DFT results

At the DFT (LDA) level, YScAg2Ge2 in P3m1 shows a cell volume per atom of 18.6 Å^3/atom. At the SevenNet-0 (machine-learned potential) level, ordered Mg0.2Cd0.8O in I4/m, #87 shows a cell volume per atom of 12.9 Å^3/atom.